Simulation summary

methylated amorphous SiO2 (a model of SiOCH), with 2.8 Si-CH3 and 1.4 OH per nm², reaction [C5H7O2]* + MoO2Cl2 → Cl* + [C5H7O2]MoO2Cl* at a full inhibitor layer of acetylacetone (enol) (bound by Hacac + OH* → C5H7O2* + H2O; 0.7 per nm²), 1.45 nm² cell, gas at 10 Pa; transition-state theory on ωB97M-V//r²SCAN+rVV10 (remark: not checked against measurements; from a constrained structure, not a true saddle; one patch of a glass that a learned potential made; the product can fall back, so it assumes a further step that takes 1 s; the slab may have a lower form; with estimated vibrations); log10 of the net rate per site in s⁻¹, ignoring competing reactions (250 °C) -22.7; log10 of the net rate per site in s⁻¹, ignoring competing reactions (400 °C) -20.7; log10 of the net rate per site in s⁻¹, ignoring competing reactions (550 °C) -19.3
Si0.5Ge0.5(100)-(2×1), with one H on each dimer atom, after adsorbing 3.3 HF per nm², removal of one surface atom as SiF4(g), 1.23 nm² cell; rev-vdW-DF2//r²SCAN+rVV10 (remark: not checked against measurements; a rebuilt layer, which a real surface needn't reach; an upper bound; one random arrangement of the alloy); removal energy (at the easiest site found, with any ligands taken from the surface) 1.37 eV
pristine Rh(111), surface Rh atom (bonded to 9 Rh, and to O of the adsorbate; 0.1 Å above the adsorbate-free surface's top heavy atom) beside intact adsorbed EtCOOH, surface coverage 1.01 nm⁻²; r²SCAN on r²SCAN+rVV10 geometries; Bader charge of Rh (ground state) 0.14 e; Bader charge of Rh (with the core hole, counting its charge) 0.01 e
cathodic half-reaction converting [Fe(C6H4O2)(H2O)4]⁺ to neutral [Fe(C6H4O2)(H2O)4] in aqueous media, ligand, in any protonation state: catecholate; PBE0-D3(BJ)/SMD//B3LYP-D4 with 12 explicit outer waters (remark: the method's mean absolute error on like measurements is 0.19 V; a ligand is largely a radical, so the oxidation state is only formal); standard reduction potential vs SHE 0.35 V
dissociation of GaFCl2 into GaCl2 and F in the gas phase; PBE0-D3(BJ)//ωB97X-D3(BJ) (remark: not checked against measurements); bond dissociation energy at 0 K 4.99 eV
gas-phase dissociation Sn(OH)(acac) → Sn(acac) + OH, acac: acetylacetonato; r²SCAN-D4//ωB97X-D3(BJ) (remark: not checked against measurements); bond dissociation energy at 0 K 3.99 eV
gas-phase reaction CH3C(O)NCH2 → CH2NCO + CH3; a collision-limit estimate on r²SCAN-D4//PBE0-D3(BJ) with Lindemann falloff (remark: not checked against measurements); log10 of an upper bound on the rate constant in s⁻¹ (300 °C, in 100 Pa of N2) -4.3
vacancy-compensated La-doped Hf0.5Zr0.5O2 (monoclinic, P21/c) with 6.25% La on cation sites and 1.56% vacancies on O sites, epitaxial constraint: polar phase (111), biaxial strain 0%, orientation of lowest energy for this phase, 1 SQS, Hf15Zr15La2O63; PBEsol (remark: not checked against measurements; the monoclinic phase is strongly distorted); energy relative to the polar Pca21 film 59.4 meV per formula unit